Calculated properties

Crystal & Symmetry & System & Theory & Remark & Result \\
\hline
amorphous In-Ga-Zn oxide (In:Ga:Zn = 2:1:1) & - & O atom (neighbours In at 2.00 Å (which has 4 O), In at 2.08 Å (6 O), In at 2.14 Å (4 O); 3.24 Å from the defect) at an O vacancy holding one H (charge -1; as H on metal; the missing O was bonded to 3 In and 1 Zn; nearest metals Zn at 1.7 Å, In at 1.9 Å, In at 2.0 Å, In at 2.4 Å and Ga at 3.7 Å) & DFT-r2SCAN & not checked against measurements; a learned potential made the glass; it may ionize in a larger cell; metals trap two of the electrons, and in HSE06 such forms are almost never as stable as charge +1; without the cell's charged background, about 0.2 eV higher per unit of positive charge; with the core hole its sign may differ & initial-state ΔBE(O 1s) vs. the O mean in the defect-free film -0.71 eV; initial-state contribution to the O 1s binding energy shift, referenced to the same atom with no defect present -0.57 eV \\
low-cristobalite SiO₂(101) carrying 4.9 single (Q³) SiOH groups per 100 Å² & - & reaction O-SiH2(NEt2)* + NH2 → O-SiH2(NEtCHMe)* + NH3 (hydrogen abstraction by a radical; following O-H* + SiH2(NEt2)2 → O-SiH2(NEt2)* + HNEt2; the grafted Si is bonded to one O of the surface), 1.63 nm² cell & transition-state theory on HSE06-D3(BJ)//r²SCAN+rVV10 with a ωB97M-V cluster correction & not checked against measurements; depends by tenths of an eV on whether the radical is hydrogen-bonded; depends on whether the radical takes a hydrogen bond & log10 k for the surface reaction of the adsorbed reactant (k in s⁻¹, 100 °C) 6.3; log10 k for the surface reaction of the adsorbed reactant (k in s⁻¹, 200 °C) 7.8 \\
amorphous In-Zn oxide (In:Zn = 5:1) & - & O atom (neighbours Zn at 2.08 Å (which has 4 O), In at 2.09 Å (5 O), In at 2.17 Å (5 O), In at 2.37 Å (6 O)), defect-free, quenched sample 1, 1 eV broadening, energy scale calibrated to ZnO's measured peak & r²SCAN with half a core hole & not checked against measurements; a learned potential made the glass & O K-edge XAS peak cross-section (1st of 4 peaks) 1.21 Mb; cross section at the 2nd of 4 maxima in the O K-edge NEXAFS 1.03 Mb; absolute height of the 3rd of 4 oxygen K-edge absorption peaks 0.82 Mb; cross section at the 4th of 4 maxima in the O K-edge XANES 0.42 Mb \\
α-AlF₃(011̄2) with a single AlF₃ ad-unit & - & reaction Al* + 3 F* + 2 N2H4(g) → AlF3(N2H4)2(g) at the added Al atom (originally bonded to 5 F), 1.92 nm² cell & rev-vdW-DF2//r²SCAN+rVV10 & not checked against measurements & ΔE_overall per atom removed 0.16 eV \\
bare Re(0001) surface & - & ordered monolayer of the thiol C10H5F17S (R-SH → RS* + ½ H2, R = 1H,1H,2H,2H-perfluorodecyl), 3.81 molecules per nm², 1 per cell & optB88-vdW on rev-vdW-DF2 geometries & not checked against measurements; noisy by about 0.05 eV & WF of the uncoated surface 5.26 eV \\
N-for-O substitution with H introduced near the bixbyite In₂O₃(001)/amorphous Al₂O₃ heterointerface & - & 7.2 Å into the bixbyite In2O3 from interface 1 & DFT-r2SCAN & one site in one model; the passivant doesn't stay bonded at the defect; its depth differs with its charge; this method missed its lab check & d(O-H), q = +5 0.973 Å; ν̃_harm(O-H), charge state +5 3593 cm⁻¹; anharmonic oxygen-hydrogen stretching wavenumber, charge +5 3389 cm⁻¹; harmonic O-D stretch wavenumber at charge state +5 2616 cm⁻¹; anharmonic O-D stretching frequency, charge state +5 2507 cm⁻¹ \\
wurtzite AlN & - & substitutional sulfur on the nitrogen site neighboring substitutional silicon on the aluminum site, charge +1, spin 1/2, about Cs symmetry, nucleus: Si with 3 N at 1.77 to 1.78 Å and 1 S at 2.30 Å, part of the defect and with the most spin & DD-PBE0 on HSE06 geometries & - & net spin within the atom's Voronoi cell 0.382 electrons \\
the reaction SiH4* → SiH3* + H* on Si-terminated PtSi(011) (axes b < a < c) precovered with 17.7 Pt per nm² & - & 1.58 nm² cell & optB88-vdW//rev-vdW-DF2 & the same calculation in rev-vdW-DF2 missed its lab check on clean surfaces' barriers; the saddle has no imaginary mode on a rigid slab; it binds differently on the clean surface & change in apparent activation energy relative to the clean surface, both measured from the gas phase -0.41 eV \\
amorphous As2Se3 & - & one CH4 molecule, at one cell's bottleneck, in a ring of 6 As and 5 Se atoms, centred 2.08 Å from the nearest atom of the undisturbed glass, closest contact H to As 2.60 Å & rev-vdW-DF2 on r²SCAN+rVV10 geometries & not checked against measurements; a learned potential made the glass; one of the path's saddles is unconfirmed, so the barrier may be too low; a lower path may be missing & overall permeation barrier along the optimal minimum-energy path (MEP) through the glass, referenced to the isolated gas species 1.13 eV; bottleneck energy of the easiest diffusion path through the glass, relative to the most stable site 1.12 eV \\
fluorinated cubic bixbyite In₂O₃(111) with F density 10.1 nm⁻² & - & etch step *InF3 + HF(g) → *InF3-F + H (on 1 O) (HF splitting its H-F bond), at a site with one In that starts bonded to O at 2.09, O at 2.17, O at 2.29, F at 2.11, F at 2.16 and F at 2.24 Å, 1.78 nm² cell & transition-state theory on RPBE//r²SCAN+rVV10 & not checked against measurements; a barrierless path may exist; a higher saddle may lie on the way; a lower path may exist; a surface atom is also pulled from its site; the surface has many forms, and lower ones may exist & base-10 logarithm of the reaction rate in s⁻¹ per unoccupied site, starting from the gaseous reactant at 1 Torr and 250 °C -3.0; base-10 logarithm of the reaction rate in s⁻¹ per unoccupied site, starting from the gaseous reactant at 1 Torr and 600 °C -0.7; log₁₀ of the surface reaction rate constant k (s⁻¹) from the adsorbed state at 25 °C -3.0; log₁₀ of the surface reaction rate constant k (s⁻¹) from the adsorbed state at 250 °C 4.0; log₁₀ of the surface reaction rate constant k (s⁻¹) from the adsorbed state at 600 °C 7.7 \\
defect complex V_O + 2 H near the heterointerface of an amorphous HfO₂ film on amorphous Al₂O₃ & - & 0.1 Å into the amorphous Al2O3 from interface 1 & HISS & one site in one model; a nearby site is lower; a lower state of another sort isn't counted; the same calculation in HSE06 missed its lab check & (+2/0) charge transition level above the a-HfO₂ VBM 4.13 eV \\
the third transition state in the aqueous cleavage of the Ge-N bond of GeF3-NH2 (a cluster model of the oxidised surface of a nitride of Ge) by OH⁻ & - & 3 further explicit waters, etchant at 1 mol/L, associative path; at this point: 2 H transfers & B3LYP-D4/C-PCM & - & distance between the central Ge and the leaving N 1.937 Å; magnitude of the unstable-mode frequency 1041 cm⁻¹ \\
bare monoclinic ZrO2(-111) & - & P atom (bonded to 3 H, and to Zr of the surface) of intact adsorbed PH3, coverage 0.75 per nm² & HSE06 ΔSCF on r²SCAN+rVV10 geometries & not checked against measurements & ΔBE(P 2p3/2) vs. gas-phase PH₃ (reference P bonded to 3 H) -0.45 eV \\
a Ge dangling bond (backed by three Ge) near the interface of GeO2 on Ge(111) & - & 0.9 Å into the Ge from interface 2, total charge 0, reaction: Ge• + H2 → Ge-H + H & RPBE & one path at one site in one model; not checked against measurements & ΔE_rxn (separated reactants → separated products) 1.72 eV \\
gaseous EtCOMe & - & name: 2-butanone & G0W0@ωB97X-D3(BJ)//ωB97X-D3(BJ) & - & EB of occupied level 7 (numbered from the HOMO, degenerate levels grouped) 16.3 eV; EB of occupied level 8 (numbered from the HOMO, degenerate levels grouped) 16.3 eV; EB of occupied level 9 (numbered from the HOMO, degenerate levels grouped) 17.9 eV \\
clean, dimerized Si₀.₅Ge₀.₅(100) with p(2x2) dimer buckling & - & O atom (bonded to Mo) of intact adsorbed MoO2Cl2, coverage 0.82 per nm² & HSE06 ΔSCF on r²SCAN+rVV10 geometries & its lab check passed, but had no case like this; one random arrangement of the alloy; at best metastable, as a reacted form is lower; less sure, as electrons probably drifted into a level that the hole pulls down & O 1s core ionization energy (relative to the vacuum level of the surface with no adsorbate, calibrated using one experimental peak) 536.07 eV \\
(Sr, Ta)-codoped t-Hf₀.₅Zr₀.₅O₂ (P42/nmc) with dopants on 6.25% and 12.5% of cation sites, respectively & - & stress-free, one quasi-random Hf13Zr13Ta4Sr2O64 cell & DFT (LDA) & the same calculation in r2SCAN+rVV10 missed its lab check; the tetragonal cell is distorted, and is tetragonal only on average & mean static dielectric constant at fixed strain 30.0; lowest principal low-frequency permittivity at constant strain, electronic plus ionic 26.1; middle principal static relative permittivity at fixed strain 29.3; greatest principal value of the static relative permittivity tensor at zero strain change 34.5 \\
B3-type Al₀.₇₅Sc₀.₂₅N with cation-site occupancies of 8.33% Zn and 8.33% Hf & - & stress-free, one quasi-random Al28Sc12Hf4Zn4N48 cell & r²SCAN+rVV10 & not checked against measurements & total energy relative to the wurtzite structure 103.1 meV per formula unit \\
loss of one H atom from adsorbed SiH(CH₃)₃ to the Mo(110) surface, leaving Si(CH₃)₃* and H*, at a fluorine precoverage of 10.7 atoms per nm² & - & 1.12 nm² cell & rev-vdW-DF2 & this method missed its lab check on clean surfaces' barriers; the layer has a lower arrangement that the search missed; the layer rearranges into a higher form than its reference, and a lower one may exist; the clean surface's value is doubtful; it binds differently on the clean surface & change in apparent activation energy relative to the clean surface, both measured from the gas phase -0.68 eV \\
trigonal Nb₂N & P3̄1m & gallium diffusion via vacancies, on Nb's site, paired with a vacancy of Nb & PBEsol on r²SCAN geometries & not checked against measurements; activation energies built on it missed their lab check & migration energy in the (001) plane 3.17 eV; upper bound on the migration barrier for three-dimensional diffusion 3.50 eV; highest saddle-point energy for solute jumps, relative to the most stable solute–vacancy pair 0.46 eV \\
alpha-Al2O3 & R-3c & N on O's site next to a vacancy of O, net spin 1 μB at charge +2 and 0 μB at charge +1, in a metastable form at charge +1 & DFT-HSE06 & such barriers missed their lab check, and real ones can be far lower & classical hole-capture energy barrier from the crossing of the configuration-coordinate curves, initial charge +1 0.04 eV; nonradiative hole capture barrier in the Marcus approximation, charge state +1 before capture 0.03 eV \\
surface reaction SiH₃SiHSiH₃* → SiH₃SiH* + SiH₃* on the Si termination of TiSi(210) indexed with b < c < a & - & - & optB88-vdW//rev-vdW-DF2 & not checked against measurements; an adsorbate has partly split & ΔE of reaction with adsorbates at infinite separation 0.21 eV \\
anatase-type TiO₂ with Ti-site co-doping by 4 Zn and 8 Ta per 12 formula units & - & lowest arrangement found, stress-free, space group P-1, the ideal anatase cell's axes a ≤ b & PBEsol on r²SCAN+rVV10 geometries & this method missed its lab check & high-frequency dielectric constant along a 4.87; clamped-ion permittivity along the b axis 5.00; electronic (ion-clamped) permittivity along c 4.59 \\
the aqueous cleavage of the Si-Si bond of Si(OH)3-SiH2BH3⁻ (a cluster model of boron-doped silicon) by HF2⁻ & - & 3 further explicit waters, etchant at 1 mol/L, associative path & PBE0-D3(BJ)/SMD//B3LYP-D4 & this method missed its lab check; the change with temperature is unreliable; continuum solvation is poor at so high a charge & log10 of the per-bond transition state theory rate in s⁻¹ at 80 °C in 1 M etchant -7.1 \\
rutile (TiO₂) & - & substitutional technetium on the titanium site, charge 0, spin 3/2, about D2h symmetry, nucleus: Tc with 6 O at 1.99 to 2.00 Å, part of the defect and with the most spin & DD-PBE0 on HSE06 geometries & - & net spin within the atom's Voronoi cell 2.252 electrons \\
diamond(111), with one H on each top C atom, after replacing 1.1 H per nm² by Cl & - & removal of one surface atom as CCl(g), 0.88 nm² cell & HSE06//r²SCAN+rVV10 & not checked against measurements; an upper bound & energy cost of removal at the easiest site found, with any ligands abstracted from the surface 10.11 eV \\
Co(CO)₃(NO) on Al/Co-terminated CoAl(110) with 4.4 preadsorbed H atoms/nm² & - & 0.91 nm² cell & rev-vdW-DF2 & - & shortest Co-Co bond length at the adsorbate/surface interface 2.45 Å; shortest Co–Al bond length between adsorbate and surface 2.73 Å; shortest C–Co bond length between adsorbate and surface 1.81 Å; shortest N–Al bond length between adsorbate and surface 1.84 Å; shortest N–Co bond length between adsorbate and surface 1.87 Å; shortest O–Al bond length between adsorbate and surface 1.82 Å \\
o-Hf₀.₅Zr₀.₅O₂(100) on a-SiO₂ & - & Zr atom (bonded to 7 O at 2.05 to 2.45 Å; 2.4 Å from the defect's centre; 4.2 Å into the orthorhombic Hf0.5Zr0.5O2 from the interface) at an O vacancy (charge +2; 3.0 Å into the orthorhombic Hf0.5Zr0.5O2 from the interface) in a stack & PBEsol ΔSCF on HSE06 geometries & atoms' shifts narrowly missed their lab check; one small model of the interface; the alloy is an ordered stand-in & Zr 3d core-level binding-energy shift relative to the mean line inside the defect-free orthorhombic Hf₀.₅Zr₀.₅O₂ 0.43 eV; Zr 3d shift, initial-state part, relative to the mean line inside the defect-free orthorhombic Hf₀.₅Zr₀.₅O₂ 0.49 eV; final-state contribution to the Zr 3d core-level shift relative to the average line inside defect-free orthorhombic Hf₀.₅Zr₀.₅O₂ -0.06 eV \\
Si(100)-(2×1), with one F on each dimer atom & - & recoil ejection of Si from the surface, kick along the outward normal to the Si atom, which has 4 Si-Si bonds to the surface and lies 2.71 Å below the highest atom, 1.18 nm² cell at 0 K, one trajectory after a recoil of 13.61 eV & r²SCAN molecular dynamics & - & height of the Si atom above its initial position at 5.68 fs 0.54 Å; height of the Si atom above its initial position at 11.96 fs 1.07 Å; height of the Si atom above its initial position at 17.87 fs 1.51 Å; height of the Si atom above its initial position at 25.79 fs 2.03 Å; height of the Si atom above its initial position at 34.72 fs 2.54 Å; height of the Si atom above its initial position at 44.52 fs 3.05 Å \\
Si₂H₆* dissociating to SiH₃SiH₂* + H* on Co/Si-terminated CoSi(100) at 1.3 iPr-amd/nm² & - & 1.56 nm² cell, iPr-amd: N,N'-diisopropylacetamidinate & RPBE//rev-vdW-DF2 & the clean surface's cell may differ in width & change in apparent activation energy relative to the clean surface, both measured from the gas phase 0.79 eV \\
amorphous In-Zn oxide (In:Zn = 1:5) & - & H atom (neighbours Zn at 1.80 Å (which has 3 O), Zn at 1.81 Å (3 O), Zn at 1.89 Å (3 O); nearest O at 2.76 and 2.81 Å) at an O vacancy holding two H (charge +2; as one H on metal and a hydroxyl; the missing O was bonded to 4 Zn; nearest metals Zn at 1.7 Å, Zn at 2.0 Å, Zn at 2.2 Å, Zn at 2.6 Å and In at 3.1 Å) & HSE06 on r²SCAN geometries & such values missed their lab check, which had only other elements; a learned potential made the glass; includes a lasting rearrangement of the glass & C_Q(²H) -0.033 MHz; electric field gradient asymmetry parameter 0.29 \\
monoclinic HfO₂ & - & substitutional strontium on the hafnium site neighboring substitutional tungsten on the hafnium site, charge -1, spin 1/2, about C1 symmetry, nucleus: Hf with 7 O at 2.03 to 2.24 Å, 3.55 Å from the atom with the most spin & DFT-HSE06 & hardly checked against measurements for such a metal; the isotropic part lacks core polarization & ¹⁷⁷Hf principal hyperfine coupling constant (smallest in magnitude) 5.54 MHz; ¹⁷⁷Hf HFC principal value Aii (second largest in magnitude) 5.84 MHz; principal component of A(¹⁷⁷Hf) with the largest absolute value 6.87 MHz \\